Calculated properties

Q: What does HSE06 ΔSCF on r2SCAN+rVV10 geometries give for an F atom (bonded to C, and to Ti of the surface) of intact adsorbed CHF3 on clean anatase TiO₂(101) (coverage 0.86 per nm²) (remark: not checked against measurements)?
A: The F 1s binding energy minus that of F bonded to C in gaseous CHF₃ is -1.14 eV.